Calculated properties

Formula & Space group & Theory & Remark & Result \\
\hline
BaPdNiGa & R3m & DFT (PBEsol) & doubtful & bare c-axis plasma frequency ωp,c 2.267 eV \\
CoPdNi2 & R3m & EAM (force field) & - & shear modulus (VRH average) 53.22 GPa; E_VRH 142.8 GPa; elastic stiffness coefficient c11 244.2 GPa; elastic stiffness coefficient c12 131.5 GPa; elastic stiffness coefficient c13 93.67 GPa; elastic stiffness coefficient c33 234.8 GPa \\
GaSbSSe3 & P1 & r2SCAN meta-GGA & - & lowest optical-branch frequency at the BZ center (negative for an imaginary mode) 46.71 1/cm \\
In2SeS & P2/m & DFT-LDA & doubtful: it relaxed to a cell whose proportions differ from the given one's by over 8% & θD from the mean sound velocity 220.3 K \\